Computed values

Formula; Case; Theory; Remark; F 1s core-level binding energy (CLBE, from the surface's pre-adsorption vacuum level, aligned to one measured peak) [eV]
a-SiO2 (4.1 F/nm²); "surface F atom (bonded to Si, and to Al of the adsorbate; 0.5 Å below the adsorbate-free surface's top heavy atom) beside reacted AlMe3 (split into C2H6Al (on F and O) and CH3 (on Si)), coverage 0.69 × 10¹⁴ cm⁻²"; HSE06 ΔSCF on r²SCAN+rVV10 geometries; "its lab check passed, but had no case like this; one small patch, and a learned potential made the glass; the surface is metastable, as it has a lower form; other products may be lower"; 694.67
amorphous HfO2 with 6.7 OH groups/nm²; F atom (bonded to C, and to Hf of the surface) of intact adsorbed hexafluoroacetylacetone (enol), coverage 0.84 × 10¹⁴ cm⁻²; r²SCAN ΔSCF on r²SCAN+rVV10 geometries; "its lab check passed, but had no case like this; one small patch, and a learned potential made the glass; at best metastable, as a reacted form is lower; a bond of the surface opens"; 693.21
F-capped Si(111) with F bonded 1:1 to the top-layer Si atoms; "surface F atom (bonded to Si, and to Hf of the adsorbate; level with the adsorbate-free surface's top heavy atom) beside reacted HfCl4 (split into Cl3FHf (with F from the slab, on F) and Cl (on Si)), coverage 0.87 × 10¹⁴ cm⁻²"; PBEsol ΔSCF on r²SCAN+rVV10 geometries; "its lab check passed, but had no case like this; an idealized termination; other products may be lower"; 692.35
a-Al2O3 (7.2 F/nm²); "F atom (bonded to Si, and to Al of the surface; F-Si 1.73 Å, F-surface Al 1.98 Å) of intact adsorbed SiF4, coverage 0.90 × 10¹⁴ cm⁻²"; PBEsol ΔSCF on r²SCAN+rVV10 geometries; "its lab check passed, but had no case like this; one small patch, and a learned potential made the glass; the surface is metastable, as it has a lower form; at best metastable, as a reacted form is lower; a bond of the surface opens"; 693.27